Within r²SCAN, the (111) tetragonal intermetallic Co16OsPt15 surface (No. 123) (slab: large) is found to have an adsorption energy of H2O by r2SCAN of -0.66 eV, an adsorption energy of NH3 by r2SCAN of -1.32 eV and an adsorption energy of H2O less that of NH3 by r2SCAN of 0.66 eV.

The (4-3-11) surface plane of rhombohedral nickel palladium boride (Ni21Pd7B) (No. 148) (slab: large) was studied in r²SCAN, where its adsorption energy of H2O by r2SCAN equals -0.97 eV, its adsorption energy of NH3 by r2SCAN equals -1.40 eV and its adsorption energy of H2O less that of NH3 by r2SCAN equals 0.43 eV.

Within r²SCAN, the (001) surface plane of orthorhombic zirconium rhodium germanide (ZrRhGe2) (No. 55) is found to have an adsorption energy of H2O by r2SCAN of -1.20 eV, an adsorption energy of NH3 by r2SCAN of -1.35 eV and an adsorption energy of H2O less that of NH3 by r2SCAN of 0.15 eV.

Within r²SCAN, the (111) surface plane of orthorhombic tantalum tungsten boride (TaW3B4) (No. 25) (slab: large) is found to have an adsorption energy of H2O by r2SCAN of -0.98 eV, an adsorption energy of NH3 by r2SCAN of -1.40 eV and an adsorption energy of H2O less that of NH3 by r2SCAN of 0.41 eV.